Simulation summary

ThSc3Ru4 (space group R-3m) | DFT (r2SCAN) | colour CIELAB (L*) 75 | colour CIELAB (a*) 1 | colour CIELAB (b*) 2 | colour CIELAB (C*) 3
Sc₂HfRh₄Zn (space group R3̄m) | DFT (r2SCAN) | colour CIELAB (L*) 71 | colour CIELAB (a*) 7 | colour CIELAB (b*) 7 | colour CIELAB (C*) 10
NiAgIn₄ (space group P4/mmm) | DFT (r2SCAN) | colour CIELAB (L*) 87 | colour CIELAB (a*) -5 | colour CIELAB (b*) -5 | colour CIELAB (C*) 7
Y₂Ir₃Al (space group R3̄m) | DFT (r2SCAN) | colour CIELAB (L*) 77 | colour CIELAB (a*) 0.00 | colour CIELAB (b*) -2 | colour CIELAB (C*) 2
Ag₆SF₅ (space group C2/m) | DFT (r2SCAN) | colour CIELAB (L*) 46 | colour CIELAB (a*) 0.00 | colour CIELAB (b*) 4 | colour CIELAB (C*) 4
YZr₂N₃ (space group I4/mmm) | DFT (r2SCAN) | colour CIELAB (L*) 88 | colour CIELAB (a*) -7 | colour CIELAB (b*) 79 | colour CIELAB (C*) 79
VMoNi2 (space group P4/mmm) | DFT (r2SCAN) | colour CIELAB (L*) 82 | colour CIELAB (a*) 0.00 | colour CIELAB (b*) 1 | colour CIELAB (C*) 1
Mg₅Ir₂ (space group P6₃/mmc) | DFT (r2SCAN) | colour CIELAB (L*) 78 | colour CIELAB (a*) 2 | colour CIELAB (b*) 1 | colour CIELAB (C*) 2
MgRh₂In (space group Fm3̄m) | DFT (r2SCAN) | colour CIELAB (L*) 78 | colour CIELAB (a*) 1 | colour CIELAB (b*) 3 | colour CIELAB (C*) 3
Hf2FeRu (space group P4/mmm) | DFT (r2SCAN) | colour CIELAB (L*) 75 | colour CIELAB (a*) 0.00 | colour CIELAB (b*) -3 | colour CIELAB (C*) 3
Y₂PdSn (space group Amm2) | DFT (r2SCAN) | colour CIELAB (L*) 77 | colour CIELAB (a*) -6 | colour CIELAB (b*) 12 | colour CIELAB (C*) 13
La₈RuSn₂ (space group C2/m) | DFT (r2SCAN) | colour CIELAB (L*) 79 | colour CIELAB (a*) 0.00 | colour CIELAB (b*) 1 | colour CIELAB (C*) 1
IrAgZn₂ (space group P4/mmm) | DFT (r2SCAN) | colour CIELAB (L*) 77 | colour CIELAB (a*) 0.00 | colour CIELAB (b*) 7 | colour CIELAB (C*) 7
Sr₃Ag₂Bi₄ (space group C2/m) | r2SCAN+rVV10 | colour CIELAB (L*) 71 | colour CIELAB (a*) -1 | colour CIELAB (b*) -6 | colour CIELAB (C*) 6
CuPdIrS₄ (space group Imma) | DFT (r2SCAN) | colour CIELAB (L*) 66 | colour CIELAB (a*) 6 | colour CIELAB (b*) -2 | colour CIELAB (C*) 7
SrZnIn (space group P6̄m2) | DFT (r2SCAN) | colour CIELAB (L*) 79 | colour CIELAB (a*) 5 | colour CIELAB (b*) 21 | colour CIELAB (C*) 22
La₄Ir₃ (space group R3̄m) | DFT (r2SCAN) | colour CIELAB (L*) 76 | colour CIELAB (a*) 0.00 | colour CIELAB (b*) 2 | colour CIELAB (C*) 2
TiCr₂B₂ (space group I4/mmm) | DFT (r2SCAN) | colour CIELAB (L*) 81 | colour CIELAB (a*) 1 | colour CIELAB (b*) 0.00 | colour CIELAB (C*) 1
YTiTaIr₂ (space group I4̄m2) | DFT (r2SCAN) | colour CIELAB (L*) 72 | colour CIELAB (a*) 2 | colour CIELAB (b*) 3 | colour CIELAB (C*) 4
Y8NiTe4Se3 (space group R-3m) | r2SCAN+rVV10 | colour CIELAB (L*) 55 | colour CIELAB (a*) 11 | colour CIELAB (b*) -3 | colour CIELAB (C*) 12
Ba₂Au₄In₃Bi (space group P4̄m2) | DFT (r2SCAN) | colour CIELAB (L*) 84 | colour CIELAB (a*) 0.00 | colour CIELAB (b*) 4 | colour CIELAB (C*) 4
AuGa₂Se₄ (space group P4̄2m) | r2SCAN+rVV10 | colour CIELAB (L*) 52 | colour CIELAB (a*) 0.00 | colour CIELAB (b*) -7 | colour CIELAB (C*) 7
AgZn₃ (space group P6̄m2) | DFT (r2SCAN) | colour CIELAB (L*) 89 | colour CIELAB (a*) 0.00 | colour CIELAB (b*) 1 | colour CIELAB (C*) 1
Y₆Pd₂Al (space group Immm) | DFT (r2SCAN) | colour CIELAB (L*) 79 | colour CIELAB (a*) -3 | colour CIELAB (b*) 3 | colour CIELAB (C*) 4